- diamond cubic Si, Co(i) center, charge +1, spin 1, about Td symmetry, nucleus: Si with 4 Si at 2.35 to 2.36 Å, 4.78 Å from the atom with the most spin, mean of 4 alike: hybrid DFT (HSE06) (remark: the isotropic part lacks core polarization) weakest principal silicon-29 hyperfine coupling 2.57 MHz, ²⁹Si principal hyperfine coupling constant (intermediate in magnitude) 2.57 MHz, silicon-29 hyperfine interaction along the principal axis of strongest coupling 2.69 MHz